{"formula": "Bi atom occupying an Ru site in amorphous Ru50Ta50", "case": "mean over sites", "xc": "PBEsol on r2SCAN geometries", "remark": "not checked against measurements; a learned potential made the glass; only 2 sites gave a value", "site-substitution energy against elemental bulk Bi and Ru [eV]": 1.91}
{"formula": "Hf on Ni's site in amorphous Ni55W45", "case": "mean over sites", "xc": "PBEsol on r2SCAN geometries", "remark": "not checked against measurements; a learned potential made the glass", "site-substitution energy against elemental bulk Hf and Ni [eV]": 0.38}
{"formula": "Ir in place of one Ni atom 0.1 Å below the Ni/Si-terminated NiSi(010) surface", "case": "axes b < a < c", "xc": "RPBE on rescaled rev-vdW-DF2 geometries", "remark": "the same calculation in rev-vdW-DF2 missed its lab check on pure metals", "energy to replace one nickel atom with iridium, using solid iridium and ferromagnetic solid nickel as reservoirs [eV]": -0.14, "segregation energy E_seg with respect to the same type of site at a depth of 5.0 Å (negative if this site is favoured) [eV]": 0.27}
{"formula": "Zr in place of one Ni atom in the top plane of the ferromagnetic Ni(100) surface", "xc": "rev-vdW-DF2", "remark": "this method missed its lab check on pure metals", "energy to replace one nickel atom with zirconium, using solid zirconium and ferromagnetic solid nickel as reservoirs [eV]": -1.94, "segregation energy E_seg with respect to the same type of site at a depth of 5.2 Å (negative if this site is favoured) [eV]": -0.98}
{"formula": "substitutional Sb at the Mo site 4.6 Å below the Si-terminated (10-11) surface of hexagonal MoSi2", "xc": "RPBE on rescaled rev-vdW-DF2 geometries", "remark": "the same calculation in rev-vdW-DF2 missed its lab check on pure metals", "substitutional impurity formation energy (μ_Sb set by gaseous SbH3 minus 3/2 H2, μ_Mo by bulk solid Mo) [eV]": 4.79}
{"formula": "Ni in place of one Ti atom in the top plane of the Ti(0001) surface", "xc": "BEEF-vdW on rescaled rev-vdW-DF2 geometries", "remark": "the same calculation in rev-vdW-DF2 missed its lab check on pure metals; magnetic, but relaxed without spin", "substitutional defect formation energy E_f (μ_Ni from ferromagnetic bulk Ni, μ_Ti from bulk Ti) [eV]": -0.68, "segregation energy E_seg with respect to the same type of site at a depth of 4.5 Å (negative if this site is favoured) [eV]": -0.48}
{"formula": "single Ir dopant replacing a host atom 4.6 Å under the Ta(110) surface", "xc": "r2SCAN+rVV10 on rescaled rev-vdW-DF2 geometries", "remark": "the same calculation in rev-vdW-DF2 missed its lab check on pure metals", "substitutional formation energy E_form (Ir supplied by solid iridium, Ta removed to solid tantalum) [eV]": -2.08}
{"formula": "single Zr-for-Al substitution 4.2 Å under the mixed Al–Ru termination of RuAl(110)", "xc": "r2SCAN+rVV10 on rescaled rev-vdW-DF2 geometries", "remark": "the same calculation in rev-vdW-DF2 missed its lab check on pure metals; the slab may have a lower magnetic state", "substitutional formation energy E_form (Zr supplied by solid zirconium, Al removed to solid aluminum) [eV]": 0.00}
{"formula": "Pt atom occupying an Ni site in amorphous Ni50Ta50", "case": "mean over sites", "xc": "r²SCAN", "remark": "not checked against measurements; a learned potential made the glass; only 2 sites gave a value", "site-substitution energy against elemental bulk Pt and Ni [eV]": -0.65}
{"formula": "one H dopant at a first-layer Nb lattice site of the Nb(110) slab", "case": "H sits at the side of the vacancy, whose formation is included", "xc": "r2SCAN+rVV10 on rescaled rev-vdW-DF2 geometries", "remark": "the same calculation in rev-vdW-DF2 missed its lab check on pure metals; metastable, as the impurity lies lower away from the site", "replacement energy of Nb by H, with ½ H2(g) as the H source and solid Nb as the Nb reservoir [eV]": 0.55, "segregation energy E_seg with respect to the same type of site at a depth of 4.6 Å (negative if this site is favoured) [eV]": -1.50}
{"formula": "single antimony atom in place of Si in the top plane of the Si/Ti-terminated C54 TiSi2 (131) surface", "case": "axes a < b < c", "xc": "r2SCAN+rVV10 on rescaled rev-vdW-DF2 geometries", "remark": "the same calculation in rev-vdW-DF2 missed its lab check on pure metals", "substitutional impurity formation energy (μ_Sb set by gaseous SbH3 minus 3/2 H2, μ_Si by bulk solid Si) [eV]": -1.89, "segregation energy E_seg with respect to the same type of site at a depth of 4.6 Å (negative if this site is favoured) [eV]": -1.59}
{"formula": "Ag in place of one N atom 4.3 Å below the TiN(100) surface", "xc": "BEEF-vdW on rescaled rev-vdW-DF2 geometries", "remark": "the same calculation in rev-vdW-DF2 missed its lab check on pure metals", "Ag-for-N substitution energy vs. solid Ag (Ag source) and NH3(g) less 3/2 H2 (N sink) [eV]": 7.95}
{"formula": "Cu substituting for one Ni atom at a depth of 4.3 Å in Al-terminated NiAl(100)", "xc": "BEEF-vdW on rescaled rev-vdW-DF2 geometries", "remark": "the same calculation in rev-vdW-DF2 missed its lab check on pure metals; the clean slab may be magnetic", "energy to replace one nickel atom with copper, using solid copper and ferromagnetic solid nickel as reservoirs [eV]": 0.91}
{"formula": "Li on Ru's site in amorphous Ru50Zr50", "case": "mean over sites", "xc": "RPBE on r2SCAN geometries", "remark": "not checked against measurements; a learned potential made the glass", "site-substitution energy against elemental bulk Li and Ru [eV]": 0.87}
{"formula": "Be on Zr's site in amorphous Zr41Si11N48", "case": "mean over sites", "xc": "RPBE on r2SCAN geometries", "remark": "not checked against measurements; a learned potential made the glass", "site-substitution energy against elemental bulk Be and Zr [eV]": 1.84}
{"formula": "P atom occupying an Ta site in amorphous Ta40W35Si25", "case": "mean over sites", "xc": "r²SCAN", "remark": "not checked against measurements; a learned potential made the glass; only 2 sites gave a value", "site-substitution energy against elemental bulk P and Ta [eV]": 1.17}